{"compound": "Cd₃HgTe₆Zn₂", "space_group": "P3m1", "system": "substitutional As impurity at the Te site (site 6 of 6), As doping level: 4.17%", "method": "HSE", "computed gap between filled and empty levels [eV]": 0.000}